Simulation summary

Within r2SCAN meta-GGA, hydrogen interstitial (H_i) in low-density amorphous InGaZnO4, density 4.75 g/cc (H attached to Ga at a distance of 1.54 Å, q = -1, no O closer to H than the one at 2.73 Å) (remark: a learned potential made the glass; this method's wavenumbers just missed their lab check) is found to have a highest H vibrational frequency in the harmonic approximation of 2009 cm-1 and a QTAIM charge of H of -0.35 e.